DFT results

When CuGe2O5 (Pmma) is calculated with r²SCAN+rVV10, the density ρ is 4.74 g/cc, the decomposition energy (negative if stable) is 105 meV/atom and the energy of cohesion is 4.83 eV/atom.
We ran DFT (r2SCAN) on Li4V3Mo5N12 (lithium vanadium molybdenum nitride) (P321) and found that its density ρ is 6.28 g/cc, its decomposition energy (negative if stable) is 58 meV/atom, its energy of cohesion is 5.34 eV/atom and its total density of states (TDOS) at E_F is 0.17 per eV per atom.
We ran r²SCAN+rVV10 on S (P2/c) (non-spin-polarized) and found that its density ρ is 1.87 g/cc and its energy of cohesion is 3.05 eV/atom. Experimentally, S (Fddd) has a cohesive energy of 2.86 eV per atom (0 K). Experimentally, S (α (orthorhombic), Fddd) has a density of 2.086 g/cm³ (298 K).
When Ga8C (gallium carbide) (P21/c) is calculated with DFT (r2SCAN), the density ρ is 5.57 g/cc, the decomposition energy (negative if stable) is 51 meV/atom, the energy of cohesion is 3.32 eV/atom and the total density of states (TDOS) at E_F is 0.24 per eV per atom.
When AgAlI4 (silver aluminum iodide) (I-4) is calculated with DFT (r2SCAN), the density ρ is 4.31 g/cc, the decomposition energy (negative if stable) is -38 meV/atom and the energy of cohesion is 2.57 eV/atom.
We ran DFT (r2SCAN) on half-Heusler MnCoSb (F-43m) and found that its density ρ is 7.84 g/cc, its decomposition energy (negative if stable) is 48 meV/atom, its energy of cohesion is 3.64 eV/atom and its total density of states (TDOS) at E_F is 0.68 per eV per atom.
When In3As5O12 (I-43m) is calculated with r²SCAN+rVV10, the density ρ is 5.64 g/cc, the decomposition energy (negative if stable) is 8 meV/atom and the energy of cohesion is 4.39 eV/atom.
When the Ti-Nb-Mn-Al compound TiNbMn3Al (P63mc) is calculated with DFT (r2SCAN), the density ρ is 6.29 g/cc, the decomposition energy (negative if stable) is 19 meV/atom, the energy of cohesion is 4.27 eV/atom and the total density of states (TDOS) at E_F is 0.72 per eV per atom.
When Ca5Bi6NiO12Cl6 (Amm2) is calculated with DFT (r2SCAN), the density ρ is 5.74 g/cc, the decomposition energy (negative if stable) is 37 meV/atom and the energy of cohesion is 4.40 eV/atom.
We ran r²SCAN+U on YMnInO5 (yttrium manganese indium oxide) (Pnma) and found that its density ρ is 5.86 g/cc and its decomposition energy (negative if stable) is 27 meV/atom.
When Al2V3S6 (aluminum vanadium sulfide) (P-31c) is calculated with DFT (r2SCAN), the density ρ is 3.62 g/cc, the decomposition energy (negative if stable) is 86 meV/atom and the energy of cohesion is 4.74 eV/atom.
We ran DFT (r2SCAN) on Cr2W2O9 (chromium tungsten oxide) (P21/c) and found that its density ρ is 6.92 g/cc and its energy of cohesion is 5.94 eV/atom.